Crystal, Symmetry, Case, Method, Remark, Result
wurtzite ZnO, P63mc, "vacancy of O next to a vacancy of Zn, charge 0, atom: Zn with 4 O at 1.89 to 2.02 Å, 3.1 Å from the defect", DFT-r2SCAN, -, Bader charge of Zn (ground state) 1.27 e; change in the Bader charge of Zn (from the perfect crystal) 0.00 e
clean Mo(110) surface, -, "C atom (bonded to O and 2 C, and to Mo of the surface; C-O 1.46 Å, C-C 1.47 to 1.50 Å, C-surface Mo 2.16 Å) of intact adsorbed hexafluoroacetylacetone (enol), adsorbed at a surface density of 0.89 × 10¹⁴ per cm²", r²SCAN ΔSCF on r²SCAN+rVV10 geometries, not checked against measurements, "core-level C 1s binding-energy shift (relative to C bonded to O and 2 C in gaseous Hhfac, 1.31, 1.36 and 1.52 Å from its heavy neighbours, after adding the adsorbate-free surface's work function) -3.65 eV; initial-state part of the C 1s shift (relative to C bonded to O and 2 C in gaseous Hhfac, 1.31, 1.36 and 1.52 Å from its heavy neighbours, after adding the adsorbate-free surface's work function) -0.82 eV; final-state (screening) part of the C 1s shift (relative to C bonded to O and 2 C in gaseous Hhfac, 1.31, 1.36 and 1.52 Å from its heavy neighbours, after adding the adsorbate-free surface's work function) -2.83 eV"